According to r2SCAN, the (311) twin boundary in rutile TiO2 (remark: not checked against measurements; may depend on the cell's size) has a separation work with plain, relaxed crystal surfaces as the final state of 1.78 J/m².
According to RPBE//rev-vdW-DF2, an adlayer of CH on N-terminated ε-TaN(10-11) (1.12 nm² cell) (remark: not checked against measurements) has an integral formation energy per adsorbate at 10.7 nm⁻², CH$_{4}$(g)/H$_{2}$(g) references of 2.20 eV.
At the DD-PBE0 on r2SCAN+rVV10 geometries level, anatase TiO$_{2}$ co-doped with 1 Sc and 1 P on Ti sites per 8 formula units (lowest-energy config. found, stress = 0, SG Cm) (remark: not checked against measurements) shows a calculated electronic band gap of 3.99 eV.
According to HSE06 on r2SCAN geometries, a Ga atom (neighbours O at 1.84, 1.86, 1.86 and 1.97 Å; nearest metal Ga at 2.85 Å; 4.83 Å from the defect) at an O vacancy (charge +1; the missing O was bonded to 3 Ga; nearest metals Ga at 1.8 Å, Ga at 2.1 Å, Ga at 2.6 Å, Ga at 3.1 Å and Ga at 3.1 Å) in amorphous Ga-Zn oxide (Ga:Zn = 5:1) (remark: a learned potential made the glass; this form is never the stable one in HSE06) has an integrated s spin density within the atom's PAW sphere of 0.001 electrons, a p-projected spin density integrated over the atomic PAW sphere of 0.001 electrons and a d contribution to the atomic spin moment inside the PAW sphere of 0.001 electrons.
According to r2SCAN with semicore states, an O atom (bonded to 4 In at 2.05 to 2.30 Å) in amorphous-phase In$_{2}$O$_{3}$ (defect-free, melt-quenched sample 1) (remark: such values missed their lab check; a learned potential made the glass) has a ¹⁷O QCC (C_Q) of 2.18 MHz.
According to DD-PBE0 on HSE06 geometries, the $\mathrm{V_{O}}$–$\mathrm{Ti_{Hf}}$ complex in m-HfO$_{2}$ (charge -2, spin 1, on the O site with 4 Hf at a mean 2.20 Å, about C1 symmetry, nucleus: Hf with 7 O at 2.04 to 2.27 Å, 3.37 Å from the atom with the most spin) has a local spin population from Voronoi analysis of 0.013 electrons.
At the LAK on r2SCAN geometries level, a Zn atom (bonded to 4 O and 1 H; to 4 O without the defect; 1.88 Å from the defect) at interstitial H (charge -1; as H on metal; nearest metals Zn at 1.7 Å, Zn at 1.9 Å, Zn at 2.1 Å, Ga at 2.7 Å and Zn at 2.7 Å) in low-density amorphous structure of InGaZnO$_{4}$ at 5.53 grams per cubic centimetre (remark: such values missed their lab check; a learned potential made the glass; usually not the lowest form at this charge) shows a ⁶⁷Zn NMR quadrupolar coupling parameter C_Q of -19.7 MHz.
According to ωB97M-V//ωB97X-D3(BJ), the gas-phase ligand exchange Pt(CH3)2(cod) + AlH3 → PtH(CH3)(cod) + AlH2(CH3) (cod: 1,5-cyclooctadiene) has an Eckart tunneling correction factor for the highest transition state at 100 °C of 1, an Eckart tunneling correction factor for the highest transition state at 200 °C of 1, an Eckart tunneling correction factor for the highest transition state at 300 °C of 1 and an Eckart tunneling correction factor for the highest transition state at 400 °C of 1.
According to rev-vdW-DF2//r2SCAN+rVV10, MoO2Cl2 adsorbed on a full inhibitor layer of ethanethiol (bound by EtSH → C2H5S* + ½ H2; 5.9 per nm²), less one molecule per cell, on clean Mo(110) (slab cell with a surface area of 1.54 nm²) (remark: not checked against measurements; it binds more strongly between the inhibitors; the adsorbed precursor is ionized, so this holds only at about one per cell) has an energy of molecular adsorption, with negative values meaning bound of -0.89 eV.
At the HSE06+rVV10 on r2SCAN+rVV10 geometries level, single Y adatom on a free-standing h-BN monolayer containing a divacancy (remark: the same calculation in r2SCAN+rVV10 missed its lab check) shows a maximum binding energy over all sites, relative to the free atom (positive = bound) of 8.67 eV, a transition-state energy relative to the isolated atom, for passage through the sheet of -6.58 eV, an energy of the most strongly bound site measured from the adatom state on the pristine sheet of -8.15 eV and a transition-state energy of through-layer migration, adatom on the pristine layer as reference of -6.05 eV.
According to rev-vdW-DF2, the reaction Al(CH3CH(CH2)CH3)3Cl* → Al(CH3CH(CH2)CH3)2Cl* + CH3CH(CH2)CH3* on Al/Rh-terminated RhAl(110) (remark: this method missed its lab check) has an E$_{TS}$ − E$_{IS}$, with the adsorbed reactant as initial state of 0.28 eV.
According to r2SCAN+rVV10, a C atom (in C4F5; bonded to 2 C and F; C-C 1.35 to 1.43 Å, C-F 1.36 Å) of reacted hexafluorobutadiene (split into C4F5 (on N) and F (on Si)) on amorphous Si$_{3}$N$_{4}$ (NH$_{2}$: 4.3 nm⁻², NH: 4.3 nm⁻²) (surface coverage 0.86 nm⁻²) (remark: one small patch, and a learned potential made the glass; the surface is metastable, as it has a lower form; other products may be lower) has a height along the surface normal, measured from the adsorbate-free slab's topmost heavy atom of 1.6 Å.
According to G0W0 from r2SCAN + r2SCAN relaxation energies, the point defect $\mathrm{Zn_{i}}$ in α-AlF$_{3}$ (space group R-3c) (remark: a lower state may be missing; an unsure finite-size correction; the host's gap may be too narrow; not converged with the cell's size; not checked against measurements) has an ε(+2/+1) − E$_{v}$ of 8.44 eV.
According to harmonic transition-state theory on r2SCAN+rVV10//rev-vdW-DF2, the splitting of surface-bound CH$_{3}$C into surface-bound CH$_{2}$C and one hydrogen adatom on the (001) face of beta-Mo$_{2}$N terminated by molybdenum and nitrogen (remark: the same calculation in rev-vdW-DF2 missed its lab check on barriers) has a log10 k$_{f}$(200 °C) in s⁻¹ of 9.9, a log10 k$_{f}$(300 °C) in s⁻¹ of 10.5, a log10 k$_{f}$(400 °C) in s⁻¹ of 10.9 and a log10 k$_{b}$ (s⁻¹ per site, unit coverages) at 300 °C of 7.6.
According to r2SCAN, an O atom (bonded to 2 In and 2 Ga; 3.64 Å from the defect) at interstitial H (charge -1; as H on metal; nearest metals In at 1.8 Å, In at 2.0 Å, Ga at 2.8 Å, In at 3.0 Å and Ga at 3.1 Å) in amorphous ternary oxide containing indium and gallium in a mole ratio of 3 to 1 (remark: not checked against measurements; a learned potential made the glass; usually not the lowest form at this charge; without the cell's charged background, about 0.2 eV higher per unit of positive charge; with the core hole its sign may differ) has an initial-state O 1s binding energy relative to the average for oxygen in the defect-free film of 0.90 eV and an initial-state contribution to the O 1s binding energy shift, referenced to the same atom with no defect present of -0.05 eV.
According to HSE06 at r2SCAN's lattice, interstitial C next to interstitial H in 4H-SiC (space group P63mc) (4H polytype, charge -1, C1 symmetry, local vibrational mode: the 3rd highest of 7 found about its light atoms, an asymmetric C-C-Si stretch) (remark: further local modes may be missing) has a harmonic wavenumber of 1368 1/cm.